Calculations on Hf6RhPb2 (P-62m) (+2% uniaxial strain along [0001]) with DFT-r2SCAN yield a mean transverse strain ε_trans of -0.687 %.
With DFT-r2SCAN, we obtain for Zr2AgNi3In2 (P-4m2) (+3% uniaxial strain along [001]) a mean transverse strain ε_trans of -1.205 %.